First-principles data

## reaction Al(N(CH3)2)(dmap)* → Al(N(CH3)2)* + dmap* on Al/Cu-terminated η2-CuAl(001) (axes b < c < a), dmap: 1-dimethylamino-2-propoxide
rev-vdW-DF2 results
breaking Al-N bond distance at the TS: 3.94 Å
magnitude of the TS imaginary frequency with the slab atoms held fixed: 52 cm^-1
net atomic Bader charges summed over the adsorbate in the transition state: -1.19 e
ΔZPE‡ (forward): -0.10 eV